Computed values

SnCu (No. 166) was studied in WC, where its electronic density of states near the Fermi level (within about 0.2 eV) equals 0.367 states/eV per atom and its Fermi velocity averaged over the Fermi surface equals 12.29 10⁵ m/s.

pyrochlore Lu2V2O7 (Fd-3m) (-2.4% uniaxial strain along [110]) was studied in PBEsol (remark: without LO-TO splitting), where its maximum zone-center phonon frequency (no LO-TO splitting) equals 681 cm⁻¹.